First-principles data

r2SCAN gives an extra Ru atom in borosilicate glass with four B to 15 Si (charge +1, mean over cells) (remark: not checked against measurements; the glass is a bond-switching model) a barrier to migrate 10 Å from its lowest site of 0.43 eV.

r²SCAN+rVV10 on r²SCAN geometries predicts that an excess In atom dissolved in porous OSG (SiCOH) at two methyl groups per three Si (net charge +1, mean of the cells) (remark: not checked against measurements; the glass is a bond-switching model) has a barrier to migrate 10 Å from its lowest site of 0.46 eV.

HSE06 on r²SCAN geometries gives Li interstitial in a-SiOCN with 11% H (net charge 0, mean of the cells) (remark: not checked against measurements; the glass is a bond-switching model; charge or spin leaves the guest in some cells) a barrier to migrate 10 Å from its lowest site of 1.32 eV.

HSE06 on r²SCAN geometries predicts that Si-rich a-SiN:H (13% H) containing one added Mo atom (net charge +1, mean of the cells) (remark: not checked against measurements; the glass is a bond-switching model; an electronic state is unsure) has a barrier to migrate 10 Å from its lowest site of 3.13 eV.

HSE06 on r²SCAN geometries gives amorphous GeSe with one added Cu atom (net charge 0, mean of the cells) (remark: not checked against measurements; a learned potential made the glass; charge or spin leaves the guest in some cells) a barrier to migrate 10 Å from its lowest site of 0.77 eV.

DD-PBE0 on r²SCAN geometries predicts that an excess Mo atom dissolved in porous OSG (SiCOH) at two methyl groups per three Si (net charge +1, mean of the cells) (remark: not checked against measurements; the glass is a bond-switching model; an electronic state is unsure; a saddle is unconfirmed; a lower path may be missing) has a barrier to migrate 10 Å from its lowest site of 2.21 eV.

HSE06 on r²SCAN geometries predicts that an added K atom in a-Si:H (H content 10 at.%) (net charge +1, mean of the cells) (remark: not checked against measurements; a learned potential made the glass; an electronic state is unsure; a saddle is unconfirmed; a lower path may be missing) has a barrier to migrate 10 Å from its lowest site of 3.50 eV.

DD-PBE0 on r²SCAN geometries gives an additional Pb atom in F-doped silica glass (SiOF) with 7% F (net charge +1, mean of the cells) (remark: not checked against measurements; the glass is a bond-switching model) a barrier to migrate 10 Å from its lowest site of 1.25 eV.

r²SCAN+rVV10 on r²SCAN geometries gives amorphous Zr₂Al₂O₇ with one added Mo atom (net charge 0, mean of the cells) (remark: not checked against measurements; a learned potential made the glass) a barrier to migrate 10 Å from its lowest site of 3.87 eV.

PBEsol on r²SCAN geometries predicts that an extra Na atom in amorphous Al2SiO5 (charge +1, mean over cells) (remark: not checked against measurements; a learned potential made the glass) has a barrier to migrate 10 Å from its lowest site of 1.50 eV.

PBEsol on r²SCAN geometries predicts that amorphous Y₂Si₂O₇ with one added Cu atom (net charge 0, mean of the cells) (remark: not checked against measurements; a learned potential made the glass; charge or spin leaves the guest in some cells; a saddle is unconfirmed) has a barrier to migrate 10 Å from its lowest site of 1.28 eV.

r2SCAN gives amorphous Ga₂O₃ with one added Cu atom (net charge +2, mean of the cells) (remark: not checked against measurements; a learned potential made the glass; a lower path may be missing) a barrier to migrate 10 Å from its lowest site of 3.15 eV.

DD-PBE0 on r²SCAN geometries predicts that amorphous ZnSnO₃ with one added Na atom (net charge +1, mean of the cells) (remark: not checked against measurements; a learned potential made the glass) has a barrier to migrate 10 Å from its lowest site of 1.95 eV.

r²SCAN+rVV10 on r²SCAN geometries gives amorphous LaAlO₃ with one added Al atom (net charge +3, mean of the cells) (remark: not checked against measurements; a learned potential made the glass; a lower path may be missing) a barrier to migrate 10 Å from its lowest site of 3.71 eV.

DD-PBE0 on r²SCAN geometries predicts that one excess Zn atom in organosilicate low-k dielectric (SiCOH) with 1/4 of bridges as CH₂ (net charge 0, mean of the cells) (remark: not checked against measurements; the glass is a bond-switching model) has a barrier to migrate 10 Å from its lowest site of 3.14 eV.

DD-PBE0 on r²SCAN geometries predicts that a single Ir atom inserted into an amorphous SiN:H network with 20 at.% H (net charge 0, mean of the cells) (remark: not checked against measurements; the glass is a bond-switching model; may be too low, as a lower state was found) has a barrier to migrate 10 Å from its lowest site of 3.58 eV.

r2SCAN gives an excess Ga atom dissolved in porous OSG (SiCOH) at two methyl groups per three Si (net charge +1, mean of the cells) (remark: not checked against measurements; the glass is a bond-switching model) a barrier to migrate 10 Å from its lowest site of 0.49 eV.

r²SCAN+rVV10 on r²SCAN geometries predicts that an excess Co atom dissolved in porous OSG (SiCOH) at two methyl groups per three Si (net charge 0, mean of the cells) (remark: not checked against measurements; the glass is a bond-switching model; charge or spin leaves the guest in some cells; a saddle is unconfirmed; a lower path may be missing; an electronic state is unsure) has a barrier to migrate 10 Å from its lowest site of 2.48 eV.

PBEsol on r²SCAN geometries predicts that one excess Rb atom in organosilicate low-k dielectric (SiCOH) with 1/4 of bridges as CH₂ (net charge +1, mean of the cells) (remark: not checked against measurements; the glass is a bond-switching model) has a barrier to migrate 10 Å from its lowest site of 1.20 eV.

PBEsol on r²SCAN geometries predicts that amorphous Al₂SiO₅ with one added Ru atom (net charge 0, mean of the cells) (remark: not checked against measurements; a learned potential made the glass) has a barrier to migrate 10 Å from its lowest site of 2.59 eV.

PBEsol on r²SCAN geometries gives an extra Mg atom in organosilicate glass (SiCOH) with CH2 as a quarter of its bridges (charge 0, mean over cells) (remark: not checked against measurements; the glass is a bond-switching model; charge or spin leaves the guest in some cells; a lower path may be missing) a barrier to migrate 10 Å from its lowest site of 2.23 eV.

PBEsol on r²SCAN geometries gives Co interstitial in a-SiOCN with 11% H (net charge +1, mean of the cells) (remark: not checked against measurements; the glass is a bond-switching model) a barrier to migrate 10 Å from its lowest site of 1.31 eV.

DD-PBE0 on r²SCAN geometries predicts that amorphous TiO₂ with one added Co atom (net charge +2, mean of the cells) (remark: not checked against measurements; a learned potential made the glass; a saddle is unconfirmed) has a barrier to migrate 10 Å from its lowest site of 2.08 eV.

PBEsol on r²SCAN geometries gives an extra Cu atom in amorphous Ta3N5 (charge +1, mean over cells) (remark: not checked against measurements; a learned potential made the glass; a lower path may be missing) a barrier to migrate 10 Å from its lowest site of 1.53 eV.

r²SCAN+rVV10 on r²SCAN geometries predicts that a single Al interstitial in amorphous SiOₓ, x = 1.5 (net charge +1, mean of the cells) (remark: not checked against measurements; the glass is a bond-switching model) has a barrier to migrate 10 Å from its lowest site of 2.03 eV.

HSE06 on r²SCAN geometries gives amorphous Al₂O₃ with one added La atom (net charge +3, mean of the cells) (remark: not checked against measurements; a learned potential made the glass; a lower path may be missing) a barrier to migrate 10 Å from its lowest site of 5.23 eV.

r2SCAN gives amorphous HfSiO₄ with one added Al atom (net charge +1, mean of the cells) (remark: not checked against measurements; a learned potential made the glass) a barrier to migrate 10 Å from its lowest site of 2.59 eV.

r²SCAN+rVV10 on r²SCAN geometries gives amorphous Si₃N₄ with one added Rh atom (net charge +1, mean of the cells) (remark: not checked against measurements; a learned potential made the glass; the guest binds to a flaw of the glass in some cells; a lower path may be missing) a barrier to migrate 10 Å from its lowest site of 3.78 eV.

HSE06 on r²SCAN geometries predicts that amorphous MgSiO₃ with one added Al atom (net charge 0, mean of the cells) (remark: not checked against measurements; a learned potential made the glass; charge or spin leaves the guest in some cells; an electronic state is unsure; may be too low, as a lower state was found) has a barrier to migrate 10 Å from its lowest site of 3.43 eV.

r²SCAN+rVV10 on r²SCAN geometries predicts that amorphous Si₂N₂O with one added Mg atom (net charge 0, mean of the cells) (remark: not checked against measurements; a learned potential made the glass; a lower path may be missing; the guest binds to a flaw of the glass in some cells) has a barrier to migrate 10 Å from its lowest site of 3.26 eV.

HSE06 on r²SCAN geometries gives Si-rich a-SiN:H (13% H) containing one added Li atom (net charge +1, mean of the cells) (remark: not checked against measurements; the glass is a bond-switching model) a barrier to migrate 10 Å from its lowest site of 1.51 eV.

PBEsol on r²SCAN geometries predicts that a single Cu atom inserted into an amorphous SiN:H network with 20 at.% H (net charge +1, mean of the cells) (remark: not checked against measurements; the glass is a bond-switching model; the guest binds to a flaw of the glass in some cells) has a barrier to migrate 10 Å from its lowest site of 1.37 eV.